Computed values

- monoclinic hafnium oxide, complex formed by O-site C and Hf-site Si, charge -1, spin 1/2, on the O site with 4 Hf at a mean 2.20 Å, about C1 symmetry, nucleus: O with 3 Hf at 2.06 to 2.11 Å, 2.56 Å from the atom with the most spin: DD-PBE0 on HSE06 geometries (remark: this charge is never the stable one) Fermi contact hyperfine coupling a$_{iso}$ of ¹⁷O -32.7 MHz, anisotropic ¹⁷O hyperfine coupling constant b (A∥ = a + 2b) -12.7 MHz, C$_{Q}$(¹⁷O) 1.58 MHz, net spin within the atom's Voronoi cell 0.080 electrons
- monoclinic ZrO2 (P21/c), La on Zr's site next to Nb on Zr's site, charge -1, spin 1/2, about C1 symmetry, nucleus: O with 3 Zr at 2.08 to 2.35 Å, 1 Nb at 2.25 Å and 1 O at 2.39 Å, 2.25 Å from the atom with the most spin: HSE06 ¹⁷O principal hyperfine coupling constant (smallest in magnitude) 2.18 MHz, ¹⁷O principal hyperfine coupling constant (middle by magnitude) 4.01 MHz, largest-magnitude principal value of the ¹⁷O hyperfine tensor -6.00 MHz, core-polarization contribution to the ¹⁷O isotropic hyperfine coupling constant 0.98 MHz
- α-cristobalite SiO2(101) with 4.9 single silanols per nm², band of the symmetric N-H stretch of NH2 bonded to N and Ru (one mode per cell) at the reacting site after the step O-Ru(EtCp)* + N2H4 → O-Ru(NHNH2)* + EtCpH (earlier: Ru(EtCp)(dmpd) binds at O-H and loses dmpd as Hdmpd; dmpd = 2,4-dimethylpentadienyl), 1.6 nm² cell: rev-vdW-DF2 (remark: the product may have lower forms) mean bond length ⟨r⟩ of the stretching bonds 1.028 Å
- tetragonal (P42/nmc) ZrO$_{2}$:Y,Cl with Y at a cation-site fraction of 3.12% and Cl at an anion-site fraction of 1.56%, zero stress, one Zr$_{31}$YO$_{63}$Cl special quasirandom structure (SQS): r2SCAN+rVV10 average Bader charge per Y atom 2.26 e, average Bader charge per Zr atom 2.69 e, average Bader charge per O atom -1.35 e, average Bader charge per Cl atom -0.70 e
- gas-phase oxidative addition of CH$_{3}$CH$_{2}$I to RhH(CO)$_{3}$ to form RhH(C$_{2}$H$_{5}$)I(CO)$_{3}$: transition-state theory with Eckart tunneling on r2SCAN-D4//ωB97X-D3(BJ) (remark: the same calculation in ωB97M-V missed its lab check on rates; may be far slower at low pressure; backside and radical paths weren't searched) log10 k$_{HPL}$ at 100 °C (k in cm³/molecule/s) -28.1, log10 k$_{HPL}$ at 200 °C (k in cm³/molecule/s) -25.4, log10 k$_{HPL}$ at 300 °C (k in cm³/molecule/s) -23.6, log10 k$_{HPL}$ at 400 °C (k in cm³/molecule/s) -22.3
- isolated Al adatom on Ti(0001) under 1.5% biaxial tensile strain: transition-state theory on r2SCAN+rVV10 with PBEsol's prefactor (remark: not checked against measurements; only a scale, as the barrier is under 3 kT) single-path hopping rate in the most favourable direction at 25 °C 3.4e+12 s⁻¹, single-path hopping rate in the most favourable direction at 100 °C 3.6e+12 s⁻¹, single-path hopping rate in the most favourable direction at 250 °C 3.8e+12 s⁻¹, single-path hopping rate in the most favourable direction at 400 °C 3.9e+12 s⁻¹
- amorphous In-Ga oxide (In:Ga = 2:1), O atom (bonded to 4 In; 3.37 Å from the defect) at an O vacancy (charge +2; the missing O was bonded to 2 In and 1 Ga; nearest metals Ga at 2.0 Å, In at 2.3 Å, In at 2.6 Å, Ga at 2.9 Å and Ga at 3.7 Å): r²SCAN (remark: such values missed their lab check; a learned potential made the glass) ¹⁷O quadrupolar coupling constant C_Q -2.62 MHz, quadrupole asymmetry parameter η 0.85
- P at a subsurface interstitial site of Pt(111), 2.1 P atoms/nm², lowest-energy site 2.15–4.3 Å below the surface: rev-vdW-DF2 (remark: this method missed its lab check on pure metals; a whole plane shifted sideways, so it may depend on the slab's size) phosphorus absorption energy (gas reference: PH$_{3}$ minus 3/2 H$_{2}$, negative for exothermic uptake) 0.12 eV, energy relative to the adsorbed state P* 2.55 eV
- V_As near the Al$_{2}$O$_{3}$/In$_{0.5}$Ga$_{0.5}$As(110) interface, 0.6 Å into the In0.5Ga0.5As from interface 1, the upper (110) face of In0.5Ga0.5As against Al2O3, at a site bonded to 1 Al + 2 Ga + 1 In: TASK (remark: one site in one model; shallow levels aren't counted; includes a wider rearrangement of the stack) thermodynamically stable charge state for E$_{F}$ at the In$_{0.5}$Ga$_{0.5}$As valence band maximum 1 e, stable defect charge state at E$_{F}$ = E$_{C}$ of In$_{0.5}$Ga$_{0.5}$As -1 e
- Ge(100)(2×1)-H (one H atop each dimer atom) with 4.7 F per nm² substituted for H, reaction H(surface) + 1/2 F2(g) → F(surface) + 1/2 H2(g), 1.28 nm² surface cell: r2SCAN+rVV10 (remark: this method missed its lab check on metals) average reaction energy from zero to this coverage -3.13 eV
- the transition state of the gas-phase ligand exchange RuOF4 + SiCl4 → RuOClF3 + SiCl3F, singlet path: ωB97X-D3(BJ) Ru···F separation in the bond undergoing cleavage 1.95 Å, MBO(Ru–F) for the breaking bond 0.53, Si···Cl separation in the bond undergoing cleavage 2.15 Å, MBO(Si–Cl) for the breaking bond 0.84, length of the forming Ru–Cl bond 2.48 Å, BO_Mayer(Ru–Cl) of the forming bond 0.57
- the reaction C2H5* → C2H4* + H* on Al-terminated NiAl(100): rev-vdW-DF2 C-H bond length in the transition state (breaking bond) 1.57 Å, TS imaginary mode frequency with a frozen slab (absolute value) 1242 cm^-1, net charge on the adsorbate at the saddle point (Bader partitioning) -1.45 e, E$_{ZPE}$(TS) − E$_{ZPE}$(IS) -0.19 eV
- CuI (copper(I) iodide) (F$\bar{4}$3m), tensile axis ∥ [110], all other σ$_{ij}$ = 0: RPBE (remark: past the first instability in r2SCAN) true tensile stress at 17.5% strain 3.32 GPa, true tensile stress at 20% strain 3.16 GPa
- 3C-SiC (F-43m), C on Si's site next to C on Si's site, in its lowest form at each charge: HSE06 (remark: not checked against measurements) (+2/+1) level relative to the valence band maximum 0.19 eV, pressure coefficient of the (+2/+1) charge transition level with respect to the valence band edge -5 meV/GPa, pressure coefficient of the depth of the (+2/+1) charge transition level below the conduction band edge 2 meV/GPa
- otherwise H-covered GaN(0001), reaction NH3(g) + C2H5* → NH2* + C2H6(g) (exchange with a surface group; the molecule's H atom bonds to the surface group's C atom, and the rest of the molecule stays on the surface) at a surface Ga atom, H on three top atoms in four, a neighbouring Ga bears H, 1.05 nm² cell: rev-vdW-DF2//r2SCAN+rVV10 (remark: not checked against measurements; the barrier may be largely the molecule's release from another site) activation energy from the adsorbed state 1.48 eV, saddle-point energy relative to the separated reactants -0.24 eV, activation energy of the reverse reaction starting from the adsorbed products 0.35 eV
- bare (100)-oriented copper surface, surface Cu atom (bonded to H and 8 Cu; level with the adsorbate-free surface's top heavy atom; one of 3 alike) beside reacted HCl (split into Cl (on Cu) and H (on Cu)), surface coverage 0.99 nm⁻²: r2SCAN on r2SCAN+rVV10 geometries (remark: other products may be lower) ground-state QTAIM charge of Cu 0.06 e, Bader charge on core-ionised Cu, counting the hole's positive charge 0.52 e
- Pd substituting for Cu at the (211) twin boundary in θ-CuAl2, one solute atom per 0.74 nm²: PBEsol (remark: not checked against measurements) Δ(2γ_int) per solute atom in the Rice-Wang model, solute at its most stable site on either fracture surface (negative = embrittling) -0.01 eV
- amorphous In-Ga-Zn oxide (In:Ga:Zn = 10:1:1), O atom (bonded to 2 In, 1 Ga and 1 Zn; 3.17 Å from the defect) at interstitial H (charge -1; as H on metal; nearest metals Zn at 1.9 Å, Ga at 2.0 Å, In at 2.1 Å, In at 3.1 Å and In at 3.1 Å): r²SCAN (remark: such values missed their lab check; a learned potential made the glass; usually not the lowest form at this charge) ¹⁷O quadrupolar coupling constant C_Q 4.14 MHz, quadrupole asymmetry parameter η 0.42
- short-circuited Ni(111)/wurtzite Al$_{0.67}$Sc$_{0.33}$N(0001)/Ni(111) capacitor, fcc nickel constrained to the film's in-plane cell, ordered alloy 8 cationic layers thick with minority cations along zigzag chains, one domain, sharp interfaces, polarization directed away from the electrode next to the first layer: r2SCAN+rVV10 (remark: not checked against measurements) PDOS of cation plane 7 at the Fermi level 0.0092 per eV per cation, PDOS of cation plane 8 at the Fermi level 0.028 per eV per cation
- molybdenite (molybdenum disulfide) (P6$_{3}$/mmc), S vacancy, total magnetization (μB): 0 for q = 0, 1 for q = -1: HSE06 (remark: may be a broken-symmetry spin state; such barriers missed their lab check, and real ones can be far lower) electron capture barrier from Marcus theory (initial charge state 0) 0.71 eV, Marcus barrier for hole capture in charge state -1 1.15 eV
- Os$_{2}$Al$_{3}$ (I4/mmm), free-standing [100] NW (diameter 1.5 nm), 40 atoms per unit cell, composition Al$_{24}$Os$_{16}$: r²SCAN (remark: magnetic here, unlike the bulk, perhaps spuriously; functionals differ widely on its moments; its moments gain little, and may vanish with more k-points) largest local magnetic moment on any atom 0.29 μB, min. on-site moment μ$_{min}$ (negative if antiparallel to μ$_{max}$) -0.26 μB, sum of local magnetic moments per 40-atom cell 0.14 μB
- reaction between adsorbed cyclo[C(CH(CH$_{2}$)(CH$_{3}$))CHCHC(CH$_{3}$)CHCH] and adsorbed O that yields adsorbed cyclo[C(C(CH$_{2}$)(CH$_{3}$))CHCHC(CH$_{3}$)CHCH] and OH on Ru(10$\bar{1}$5): r2SCAN+rVV10//rev-vdW-DF2 (remark: the same calculation in rev-vdW-DF2 missed its lab check; a lower path, on which other bonds change too, may exist) barrier height from the separately adsorbed reactants 1.68 eV
- the reaction SiF3N(CH3)2* → SiF2N(CH3)2* + F* on Ni/Si-terminated NiSi(010) (axes b < a < c): r2SCAN+rVV10//rev-vdW-DF2 (remark: the same calculation in rev-vdW-DF2 missed its lab check) energy barrier for the surface reaction from the adsorbed initial state 0.38 eV, transition-state energy referenced to the vapour-phase reactant -0.41 eV
- Ge dangling bond bonded to two O atoms and one Ge atom near the interface between GeO$_{2}$ and Ge(001) in model 2, 1.1 Å into the amorphous GeO2 from interface 1, total charge 0, reaction: Ge-H + HF → Ge-F + H2: HSE06 (remark: one path at one site in one model; not checked against measurements) forward barrier height 1.70 eV, backward barrier 1.29 eV, energy change of the reaction (products minus reactants) 0.41 eV